| Compound | Symmetry | Case | Functional | Defect's donor level by DD-RSH-CAM, below the conduction-band bottom [eV] |
|---|---|---|---|---|
| tetragonal LaVO4 | I41/amd | V on La's site | the study of a defect in DD-RSH-CAM (with r²SCAN's lattice and size correction) | 4.31 |